Calculated properties

OH-terminated α-cristobalite SiO2(101) with 4.9 OH nm⁻² as single silanols, reaction O-GeH3* + NH3 → O-GeH2(NH2)* + H2 (co-reactant's ligand exchange; following O-H* + Ge2H6 → O-GeH3* + GeH4; the grafted Ge is bonded to one O of the surface; GeH3 = germyl), 1.63 nm² supercell; r2SCAN+rVV10; new Ge-N bond length in the product: 1.85 Å; new H-O bond length in the product: 1.00 Å